Calculated properties

| Formula | System | Method | Remark | Result |
|---|---|---|---|---|
| tetragonal BaTiO₃(001) film (space group P4mm) between two short-circuited SrO-terminated SrRuO₃(001) electrodes | 17 cation planes thick, ending in TiO2, cubic perovskite SrRuO3 strained to fit the film, abrupt single-domain model, with Al in place of all the outermost cations at its top interface, polarized toward the top interface, planes counted from the interface that the polarization points away from | r2SCAN+rVV10 | not checked against measurements | out-of-plane component of the cation–anion relative polar displacement for cation layer 13 0.14 angstrom; out-of-plane component of the cation–anion relative polar displacement for cation layer 14 0.12 angstrom; out-of-plane component of the cation–anion relative polar displacement for cation layer 15 0.15 angstrom; out-of-plane component of the cation–anion relative polar displacement for cation layer 16 0.11 angstrom; out-of-plane component of the cation–anion relative polar displacement for cation layer 17 -0.07 angstrom |
| tetragonal KNbO₃(001) film (space group P4mm) between two short-circuited SrO-terminated SrNbO₃(001) electrodes | 17 cation planes thick, ending in NbO2, cubic perovskite SrNbO3 strained to fit the film, abrupt single-domain model, planes counted from the interface that the polarization points away from | r2SCAN+rVV10 | not checked against measurements | out-of-plane component of the cation–anion relative polar displacement for cation layer 13 -0.10 angstrom; out-of-plane component of the cation–anion relative polar displacement for cation layer 14 -0.09 angstrom; out-of-plane component of the cation–anion relative polar displacement for cation layer 15 -0.17 angstrom; out-of-plane component of the cation–anion relative polar displacement for cation layer 16 -0.20 angstrom; out-of-plane component of the cation–anion relative polar displacement for cation layer 17 -0.25 angstrom |
| short-circuited capacitor of tetragonal P4mm BaTiO₃(001) with VN(001) electrodes | 17 cation planes thick, ending in TiO2, rock-salt VN strained to fit the film, abrupt single-domain model, planes counted from the interface that the polarization points away from | r2SCAN+rVV10 | not checked against measurements | out-of-plane component of the cation–anion relative polar displacement for cation layer 13 0.12 angstrom; out-of-plane component of the cation–anion relative polar displacement for cation layer 14 0.09 angstrom; out-of-plane component of the cation–anion relative polar displacement for cation layer 15 0.09 angstrom; out-of-plane component of the cation–anion relative polar displacement for cation layer 16 0.08 angstrom; out-of-plane component of the cation–anion relative polar displacement for cation layer 17 0.03 angstrom |
| a shorted capacitor of tetragonal (P4mm) BaTiO3 (001) between Cr(001) electrodes | 16 cation planes thick, ending in TiO2 below and BaO above, bcc Cr strained to fit the film, single domain, polarized away from the top interface, planes counted from the interface that the polarization points away from | r2SCAN+rVV10 | not checked against measurements; an interface reacted | out-of-plane component of the cation–anion relative polar displacement for cation layer 13 0.11 angstrom; out-of-plane component of the cation–anion relative polar displacement for cation layer 14 0.12 angstrom; out-of-plane component of the cation–anion relative polar displacement for cation layer 15 0.10 angstrom; out-of-plane component of the cation–anion relative polar displacement for cation layer 16 0.08 angstrom |
| ferroelectric t-BaTiO₃(001) (P4mm) between (001)-oriented vanadium plates with no voltage across them | 16 cation planes thick, ending in TiO2 below and BaO above, bcc V strained to fit the film, abrupt single-domain model, polarized away from the top interface, reached by spontaneous reversal from the opposite polarity, planes counted from the interface that the polarization points away from | r2SCAN+rVV10 | not checked against measurements; the electrode is strained by up to 5.9% | out-of-plane component of the cation–anion relative polar displacement for cation layer 13 0.10 angstrom; out-of-plane component of the cation–anion relative polar displacement for cation layer 14 0.10 angstrom; out-of-plane component of the cation–anion relative polar displacement for cation layer 15 0.08 angstrom; out-of-plane component of the cation–anion relative polar displacement for cation layer 16 0.01 angstrom |
| tetragonal PbZr₀.₅Ti₀.₅O₃(001) film (space group P4mm) between two short-circuited NiO₂-terminated LaNiO₃(001) electrodes | 17 cation planes thick, ending in PbO, ordered alloy, cubic perovskite LaNiO3 strained to fit the film, abrupt single-domain model, planes counted from the interface that the polarization points away from | r2SCAN+rVV10 | not checked against measurements; the electrode is strained by up to 5.1% | out-of-plane component of the cation–anion relative polar displacement for cation layer 13 0.41 angstrom; out-of-plane component of the cation–anion relative polar displacement for cation layer 14 0.31 angstrom; out-of-plane component of the cation–anion relative polar displacement for cation layer 15 0.40 angstrom; out-of-plane component of the cation–anion relative polar displacement for cation layer 16 0.32 angstrom; out-of-plane component of the cation–anion relative polar displacement for cation layer 17 0.38 angstrom |
| a shorted capacitor of tetragonal (P4mm) BaTiO3 (001) between Al(001) electrodes | 17 cation planes thick, ending in TiO2, fcc Al strained to fit the film, abrupt single-domain model, planes counted from the interface that the polarization points away from | r2SCAN+rVV10 | not checked against measurements | out-of-plane component of the cation–anion relative polar displacement for cation layer 13 0.08 angstrom; out-of-plane component of the cation–anion relative polar displacement for cation layer 14 0.04 angstrom; out-of-plane component of the cation–anion relative polar displacement for cation layer 15 0.02 angstrom; out-of-plane component of the cation–anion relative polar displacement for cation layer 16 -0.02 angstrom; out-of-plane component of the cation–anion relative polar displacement for cation layer 17 -0.11 angstrom |
| a shorted capacitor of tetragonal (P4mm) PbTiO3 (001) between Pt(001) electrodes | 17 cation planes thick, ending in TiO2, fcc Pt strained to fit the film, abrupt single-domain model, with Hf in place of all the outermost cations at its top interface, polarized away from the top interface, planes counted from the interface that the polarization points away from | r2SCAN+rVV10 | not checked against measurements | out-of-plane component of the cation–anion relative polar displacement for cation layer 13 0.34 angstrom; out-of-plane component of the cation–anion relative polar displacement for cation layer 14 0.47 angstrom; out-of-plane component of the cation–anion relative polar displacement for cation layer 15 0.35 angstrom; out-of-plane component of the cation–anion relative polar displacement for cation layer 16 0.44 angstrom; out-of-plane component of the cation–anion relative polar displacement for cation layer 17 0.43 angstrom |
| tetragonal KNbO₃(001) film (space group P4mm) between two short-circuited VO₂-terminated SrVO₃(001) electrodes | 17 cation planes thick, ending in KO, cubic perovskite SrVO3 strained to fit the film, abrupt single-domain model, planes counted from the interface that the polarization points away from | r2SCAN+rVV10 | not checked against measurements | out-of-plane component of the cation–anion relative polar displacement for cation layer 13 0.10 angstrom; out-of-plane component of the cation–anion relative polar displacement for cation layer 14 0.15 angstrom; out-of-plane component of the cation–anion relative polar displacement for cation layer 15 0.09 angstrom; out-of-plane component of the cation–anion relative polar displacement for cation layer 16 0.13 angstrom; out-of-plane component of the cation–anion relative polar displacement for cation layer 17 0.07 angstrom |
| a shorted capacitor of tetragonal (P4mm) PbZr0.5Ti0.5O3 (001) between SrO-ended SrMoO3(001) electrodes | 17 cation planes thick, ending in (Zr,Ti)O2, ordered alloy, cubic perovskite SrMoO3 strained to fit the film, abrupt single-domain model, planes counted from the interface that the polarization points away from | r2SCAN+rVV10 | not checked against measurements | out-of-plane component of the cation–anion relative polar displacement for cation layer 13 0.29 angstrom; out-of-plane component of the cation–anion relative polar displacement for cation layer 14 0.39 angstrom; out-of-plane component of the cation–anion relative polar displacement for cation layer 15 0.27 angstrom; out-of-plane component of the cation–anion relative polar displacement for cation layer 16 0.35 angstrom; out-of-plane component of the cation–anion relative polar displacement for cation layer 17 0.17 angstrom |
| ferroelectric t-PbTiO₃(001) (P4mm) between (001)-oriented iridium plates with no voltage across them | 17 cation planes thick, ending in TiO2, fcc Ir strained to fit the film, abrupt single-domain model, planes counted from the interface that the polarization points away from | r2SCAN+rVV10 | not checked against measurements | out-of-plane component of the cation–anion relative polar displacement for cation layer 13 0.27 angstrom; out-of-plane component of the cation–anion relative polar displacement for cation layer 14 0.33 angstrom; out-of-plane component of the cation–anion relative polar displacement for cation layer 15 0.24 angstrom; out-of-plane component of the cation–anion relative polar displacement for cation layer 16 0.25 angstrom; out-of-plane component of the cation–anion relative polar displacement for cation layer 17 0.24 angstrom |
| tetragonal PbTiO₃(001) film (space group P4mm) between two short-circuited RuO₂-terminated SrRuO₃(001) electrodes | 17 cation planes thick, ending in PbO, cubic perovskite SrRuO3 strained to fit the film, abrupt single-domain model, with Ba in place of all the outermost cations at its top interface, polarized away from the top interface, planes counted from the interface that the polarization points away from | r2SCAN+rVV10 | not checked against measurements | out-of-plane component of the cation–anion relative polar displacement for cation layer 13 0.26 angstrom; out-of-plane component of the cation–anion relative polar displacement for cation layer 14 0.22 angstrom; out-of-plane component of the cation–anion relative polar displacement for cation layer 15 0.26 angstrom; out-of-plane component of the cation–anion relative polar displacement for cation layer 16 0.21 angstrom; out-of-plane component of the cation–anion relative polar displacement for cation layer 17 0.27 angstrom |
| tetragonal BaTiO₃(001) film (space group P4mm) between two short-circuited VO₂-terminated SrVO₃(001) electrodes | 17 cation planes thick, ending in BaO, cubic perovskite SrVO3 strained to fit the film, abrupt single-domain model, planes counted from the interface that the polarization points away from | r2SCAN+rVV10 | not checked against measurements | out-of-plane component of the cation–anion relative polar displacement for cation layer 13 0.09 angstrom; out-of-plane component of the cation–anion relative polar displacement for cation layer 14 0.11 angstrom; out-of-plane component of the cation–anion relative polar displacement for cation layer 15 0.08 angstrom; out-of-plane component of the cation–anion relative polar displacement for cation layer 16 0.09 angstrom; out-of-plane component of the cation–anion relative polar displacement for cation layer 17 0.05 angstrom |
| ferroelectric t-BaTiO₃(001) (P4mm) between (001)-oriented gold plates with no voltage across them | 17 cation planes thick, ending in BaO, fcc Au strained to fit the film, abrupt single-domain model, planes counted from the interface that the polarization points away from | r2SCAN+rVV10 | not checked against measurements | out-of-plane component of the cation–anion relative polar displacement for cation layer 13 0.09 angstrom; out-of-plane component of the cation–anion relative polar displacement for cation layer 14 0.11 angstrom; out-of-plane component of the cation–anion relative polar displacement for cation layer 15 0.10 angstrom; out-of-plane component of the cation–anion relative polar displacement for cation layer 16 0.11 angstrom; out-of-plane component of the cation–anion relative polar displacement for cation layer 17 0.12 angstrom |
| ferroelectric t-BaTiO₃(001) (P4mm) between (001)-oriented iron plates with no voltage across them | 17 cation planes thick, ending in TiO2, bcc Fe strained to fit the film, abrupt single-domain model, planes counted from the interface that the polarization points away from | r2SCAN+rVV10 | not checked against measurements | out-of-plane component of the cation–anion relative polar displacement for cation layer 13 0.12 angstrom; out-of-plane component of the cation–anion relative polar displacement for cation layer 14 0.10 angstrom; out-of-plane component of the cation–anion relative polar displacement for cation layer 15 0.11 angstrom; out-of-plane component of the cation–anion relative polar displacement for cation layer 16 0.10 angstrom; out-of-plane component of the cation–anion relative polar displacement for cation layer 17 0.05 angstrom |
| short-circuited NiAl/PbTiO₃/NiAl (001) heterostructure with Ni-terminated NiAl and with PbTiO₃ in the tetragonal P4mm phase | t_FE = 17 cation layers, PbO-terminated, NiAl (CsCl type) strained to the FE lattice, sharp interfaces, single domain, layer index starting at the interface at the tail of P | r2SCAN+rVV10 | not checked against measurements | out-of-plane component of the cation–anion relative polar displacement for cation layer 13 0.41 angstrom; out-of-plane component of the cation–anion relative polar displacement for cation layer 14 0.31 angstrom; out-of-plane component of the cation–anion relative polar displacement for cation layer 15 0.42 angstrom; out-of-plane component of the cation–anion relative polar displacement for cation layer 16 0.32 angstrom; out-of-plane component of the cation–anion relative polar displacement for cation layer 17 0.38 angstrom |
| ferroelectric t-BaTiO₃(001) (P4mm) between (001)-oriented iridium plates with no voltage across them | 16 cation planes thick, ending in TiO2 below and BaO above, fcc Ir strained to fit the film, abrupt single-domain model, polarized toward the top interface, planes counted from the interface that the polarization points away from | r2SCAN+rVV10 | not checked against measurements | out-of-plane component of the cation–anion relative polar displacement for cation layer 13 0.16 angstrom; out-of-plane component of the cation–anion relative polar displacement for cation layer 14 0.16 angstrom; out-of-plane component of the cation–anion relative polar displacement for cation layer 15 0.15 angstrom; out-of-plane component of the cation–anion relative polar displacement for cation layer 16 0.19 angstrom |
| a shorted capacitor of tetragonal (P4mm) PbTiO3 (001) between TiN(001) electrodes | 17 cation planes thick, ending in TiO2, rock-salt TiN strained to fit the film, abrupt single-domain model, planes counted from the interface that the polarization points away from | r2SCAN+rVV10 | not checked against measurements; the electrode is strained by up to 8.1% | out-of-plane component of the cation–anion relative polar displacement for cation layer 13 0.24 angstrom; out-of-plane component of the cation–anion relative polar displacement for cation layer 14 0.27 angstrom; out-of-plane component of the cation–anion relative polar displacement for cation layer 15 0.18 angstrom; out-of-plane component of the cation–anion relative polar displacement for cation layer 16 0.18 angstrom; out-of-plane component of the cation–anion relative polar displacement for cation layer 17 0.07 angstrom |
| ferroelectric t-KNbO₃(001) (P4mm) between (001)-oriented silver plates with no voltage across them | 17 cation planes thick, ending in KO, fcc Ag strained to fit the film, abrupt single-domain model, planes counted from the interface that the polarization points away from | r2SCAN+rVV10 | not checked against measurements | out-of-plane component of the cation–anion relative polar displacement for cation layer 13 0.04 angstrom; out-of-plane component of the cation–anion relative polar displacement for cation layer 14 0.09 angstrom; out-of-plane component of the cation–anion relative polar displacement for cation layer 15 0.03 angstrom; out-of-plane component of the cation–anion relative polar displacement for cation layer 16 0.10 angstrom; out-of-plane component of the cation–anion relative polar displacement for cation layer 17 -0.12 angstrom |
| ferroelectric t-KNbO₃(001) (P4mm) between (001)-oriented gold plates with no voltage across them | 17 cation planes thick, ending in KO, fcc Au strained to fit the film, abrupt single-domain model, planes counted from the interface that the polarization points away from | r2SCAN+rVV10 | not checked against measurements | out-of-plane component of the cation–anion relative polar displacement for cation layer 13 0.08 angstrom; out-of-plane component of the cation–anion relative polar displacement for cation layer 14 0.14 angstrom; out-of-plane component of the cation–anion relative polar displacement for cation layer 15 0.07 angstrom; out-of-plane component of the cation–anion relative polar displacement for cation layer 16 0.15 angstrom; out-of-plane component of the cation–anion relative polar displacement for cation layer 17 -0.08 angstrom |